rev-vdW-DF2 predicts that the band of the bend of CH bonded to two C and Ru (mixed with the skeletal bend at CH bonded to two C and Ru; the 6th highest in wavenumber of 6 such; 5 modes per cell) at the reacting site after the step Si-H* + RuCp2 → Si-Ru(C5H5)* + CpH on Si(100)-(2×1):H with one H bonded to each Si of every dimer (1.2 nm² cell) (remark: not checked against measurements; the product may have lower forms) has an IR intensity per cell with the field normal to the surface of 14 km/mol.

r2SCAN gives an O atom (of a hydroxyl; neighbours In at 2.20 Å (which has 6 O), In at 2.23 Å (6 O), In at 2.29 Å (6 O); H at 0.995 Å; 1.0 Å from the defect) at interstitial H (charge +1; as a hydroxyl; nearest metals In at 2.6 Å, In at 2.7 Å, In at 2.7 Å, In at 2.8 Å and In at 3.0 Å) in non-crystalline In-Zn oxide of metal composition In:Zn = 5:1 (remark: not checked against measurements; a learned potential made the glass; without the cell's charged background, about 0.2 eV higher per unit of positive charge; with the core hole its sign may differ) an O 1s binding energy shift without final-state effects, relative to the O average in the defect-free film of 1.25 eV and an O 1s binding energy shift in the initial-state approximation, relative to the same atom without the defect of 1.75 eV.

LAK on r2SCAN geometries predicts that an In atom (bonded to 5 O at 2.08 to 2.20 Å) in low-density a-InGaZnO₄ model with ρ = 4.75 g·cm⁻³ (defect-free, quenched sample 8) (remark: such values missed their lab check, which had only other elements; a learned potential made the glass; the sign means little, as η is near 1) has a ¹¹⁵In NMR quadrupolar coupling parameter C_Q of 124 MHz.

scalar-relativistic PBE0 gives the Ti + Br system (two neutral atoms in free space) (lowest electronic state found, classical scattering by the repulsive part of the potential, by centre-of-mass energy) (remark: not checked against measurements) a transport cross-section σtr at E = 100 eV of 4.03 Å², a transport cross-section σtr at E = 300 eV of 2.43 Å², a transport cross-section σtr at E = 1000 eV of 1.21 Å² and a transport cross-section σtr at E = 3000 eV of 0.595 Å².